DFT results

* Y₃Ag₄InS₈ [C2/m, no. 12]: r2SCAN meta-GGA (remark: doubtful: it includes the strain energy of another functional's geometry) formation energy -1.3 eV per atom
* K₃Ca₂F₇ [I4/mmm, no. 139]: r2SCAN meta-GGA formation energy -3.6 eV per atom
* Sc₄Ti₄SiGe₃ [I4mm, no. 107]: r2SCAN meta-GGA formation energy -0.8 eV per atom
* In4GaNSb4 [R3m]: GGA-PBEsol formation energy 0.1 eV per atom
* ScGaAl₂N₄ [P4mm, no. 99]: r2SCAN meta-GGA formation energy -1.3 eV per atom
* Pb₃Ge₄S₃Se₄ [R3m, no. 160]: GGA-PBEsol formation energy -0.4 eV per atom
* YTlSTe [R3m, no. 160]: optB86b-vdW formation energy -1.3 eV per atom
* MgPbHgSnTe₄ [P2/m, no. 10]: SG4 formation energy -0.3 eV per atom
* Ni₃B [R3̄c, no. 167]: HSE06 hybrid DFT formation energy 0.0 eV per atom [experiment: Ni3B (orthorhombic, Pnma): formation enthalpy = -88.9 kJ/mol (298 K)]
* AgSbSn [I4mm]: GGA-PBEsol formation energy 0.1 eV per atom
* ScZn₂SbO₆ [R3, no. 146]: DFT-LDA (remark: doubtful: it includes the strain energy of another functional's geometry) formation energy -2.3 eV per atom
* Ag₂AsPN₄ [I4̄, no. 82]: r2SCAN+D3(BJ)-ATM formation energy 0.1 eV per atom
* Ge3Si6C [R3m]: BEEF-vdW (remark: doubtful: it includes the strain energy of another functional's geometry) formation energy 0.2 eV per atom
* BaCoAsO₆ [P312, no. 149]: GGA-PBEsol formation energy -1.6 eV per atom
* SnGeSTe [Pmn2₁, no. 31]: rVV10 formation energy -0.3 eV per atom
* BaAuSi [P-6m2]: PET-OMat-S (machine-learned potential) formation energy -0.6 eV per atom